First-principles data

At the LDA level, AgYSTe (#12) shows a calculated E_gap of 1.29 eV.
According to HSEsol, a (010)-oriented ordered Mg0.4Zn0.6S0.2Se0.8 surface (#8) (thickness t = 6.0 Å) has a calculated E_gap of 3.27 eV.